Calculations on the reaction O-AlMe2* + H2O + H2O → O-AlMe(OH)* + CH4 + H2O (co-reactant's ligand exchange; following O-H* + AlMe3 → O-AlMe2* + CH4; the grafted Al is bonded to one O and one OH of the surface) on hydroxylated (101) surface of α-cristobalite SiO2, 4.9 OH nm⁻², all single silanols (1.63 nm² supercell) with r2SCAN+rVV10 yield a lower bound on the TS imaginary frequency of 704 cm⁻¹.